* tetragonal Si₂Ge₅C (P4̄2m): GFN1-xTB (tight binding) longitudinal speed of sound in a polycrystal 5.596 km/s, transverse speed of sound in a polycrystal 2.955 km/s, elastic Debye temperature 357.9 K